DFT results

CdGaNaTe<sub>3</sub> [Cm] was studied in DFT (PBEsol), where its hole eff. mass (directional harmonic avg.) equals 0.861 m₀.